Compound  System  Functional  Remark  Result
hydroxylated α-Al₂O₃(0001) slab bearing 15.3 bridging OH per square nanometer of surface  band of the antisymmetric Si-O stretch of O bonded to C and Si (one mode per cell) at the reacting site after the step O-H* + SiPh(OMe)3 → O-SiPh(OMe)2* + MeOH, 1.4 nm² supercell  rev-vdW-DF2  the product may have lower forms  mean bond distance of the stretching bonds 1.668 Å
TiN(100), clean surface  band of the antisymmetric Si-C stretch of CH3 bonded to Si (mixed with the rock of CH3 bonded to Si; the lower in wavenumber of 2 such; 2 modes per cell) at the reacting site after the step SiMe3Cl → SiMe3* + Cl*, 1.2 nm² supercell  rev-vdW-DF2  the product may have lower forms  mean bond distance of the stretching bonds 1.892 Å
hydroxylated h-La₂O₃(0001) slab carrying 10.0 OH groups per nm²  band of the antisymmetric La-O stretch of O bonded to Hf and three La (mixed with the Hf-O stretch of OH bonded to Hf and two La; skeletal bend at La bonded to eight O; one mode per cell) at the reacting site after the step O-H* + HfCl4 → O-HfCl3* + HCl, 1.2 nm² supercell  r2SCAN+rVV10  one of several forms of this termination; the product may have lower forms  mean bond distance of the stretching bonds 2.491 Å; Cartesian interatomic force constant along the bond 1.0 eV/Å²; relative weight of the specified vibration in the band 28 %
α-cristobalite SiO2(101) with 4.9 single silanols per nm²  band of the Si-O stretch of O bonded to Hf and Si (mixed with the Hf-O stretch of O bonded to Hf and Si; one mode per cell) at the reacting site before the step O-HfBr3* + NH3 → O-HfBr2(NH2)* + HBr (earlier: HfBr4 binds at O-H and loses Br as HBr), 1.6 nm² cell  r2SCAN+rVV10  -  mean bond distance of the stretching bonds 1.621 Å; Cartesian interatomic force constant along the bond 22.9 eV/Å²; relative weight of the specified vibration in the band 53 %
otherwise H-covered Si(111)  band of the symmetric Si-Cl stretch of Cl bonded to Si (mixed with the Si-Si stretch of SiH bonded to two Cl and Si; one mode per cell) at the reacting site after the step SiHCl3(g) → SiHCl2* + Cl* (at two neighbouring top atoms (bare Si and bare Si)), 1.2 nm² cell  PBEsol  the product may have lower forms  mean bond distance of the stretching bonds 2.058 Å
amorphous InGaZnO₄ with 6.9 OH/nm²  band of the symmetric Sn-C stretch of CH3 bonded to Sn (one mode per cell) at the reacting site before the step O-SnMe3* + H2O → O-SnMe2(OH)* + CH4 (earlier: SnMe4 binds at O-H and loses Me as CH4), 1.2 nm² supercell  PBEsol  one small patch, and a learned potential made the glass  mean bond distance of the stretching bonds 2.136 Å
hydroxylated m-HfO₂(-111) with 2.3 terminal and 2.3 bridging OH groups per nm²  band of the Hf-O stretch of OH bonded to two Hf (the lower in wavenumber of 2 such; one mode per cell) at the reacting site after the step O-H* + HfCl4 → O-HfCl3* + HCl, 1.3 nm² supercell  rev-vdW-DF2  the product may have lower forms  mean bond distance of the stretching bonds 2.159 Å
4H-SiC(0001), with one H on each top Si atom  band of the Si-H stretch of SiH bonded to three C (4 modes per cell) at the reacting site after the step Si-H* + Hf(NMe2)4 → Si-Hf(NMe2)3* + HNMe2, 1.0 nm² cell  PBEsol  the product may have lower forms  mean bond distance of the stretching bonds 1.511 Å
β-Si₃N₄(0001) covered with NH₂ (6.0 nm⁻²) and NH (6.0 nm⁻²)  band of the symmetric N-H stretch of weakly hydrogen-bonded NH2 bonded to Hf and Si (one mode per cell) at the reacting site after the step N-H* + HfBr4 → N-HfBr3* + HBr, 1.5 nm² supercell  PBEsol  the product may have lower forms  mean bond distance of the stretching bonds 1.029 Å
Ge(001)-(2×1) slab with the remaining surface sites passivated by chlorine  band of the Ge-H stretch of GeH bonded to three Ge (one mode per cell) at the reacting site after the step SiH4(g) → SiH3* + H* (at the two atoms of one dimer (bare Ge and bare Ge)), 2.6 nm² supercell  r2SCAN+rVV10  the product may have lower forms  mean bond distance of the stretching bonds 1.535 Å; Cartesian interatomic force constant along the bond 15.7 eV/Å²
bare aluminum (111) substrate  band of the C-O stretch of CO bonded to Mo (the higher in wavenumber of 2 such; one mode per cell) at the reacting site after the step Mo(CO)6 → Mo(CO)5* + CO*, 1.1 nm² supercell  rev-vdW-DF2  the product may have lower forms  mean bond distance of the stretching bonds 1.157 Å
fluorinated wurtzite ZnO(0001), with 5.6 bridging F per nm²  band of the symmetric Zn-F stretch of F bonded to three Zn (6 modes per cell), 1.1 nm² supercell  PBEsol  the slab has an unscreened polarization field  mean bond distance of the stretching bonds 2.109 Å
bare ruthenium (0001) substrate  band of the symmetric Ga-C stretch of CH3 bonded to Ga (one mode per cell) at the reacting site after the step GaMe3 → GaMe2* + Me*, 1.0 nm² supercell  rev-vdW-DF2  the product may have lower forms  mean bond distance of the stretching bonds 2.007 Å
Si₀.₅Ge₀.₅(100) with each dimer bearing OH at its Si end and H at its Ge end, on alternating sides from dimer to dimer along the row  band of the antisymmetric C-H stretch of CH3 bonded to N (the higher in wavenumber of 2 such; 3 modes per cell) at the reacting site after the step O-H* + Hf(NMe2)4 → O-Hf(NMe2)3* + HNMe2, 1.2 nm² supercell  PBEsol  one random arrangement of the alloy; the product may have lower forms  mean bond distance of the stretching bonds 1.104 Å
O/Ir(111) at θ = 1/4 ML, fcc hollow sites, (2×2)  band of the C-C stretch of CH bonded to two C and Ru (mixed with the bend of CH bonded to two C and Ru; C-C stretch of CH2 bonded to two C; the 3rd highest in wavenumber of 4 such; one mode per cell) at the reacting site after the step Ru(EtCp)2 → C14H17Ru* + H* (Ru(EtCp)2 dissociates at a C-H bond of an ethyl's CH3), 1.0 nm² supercell  rev-vdW-DF2  the product may have lower forms  mean bond distance of the stretching bonds 1.435 Å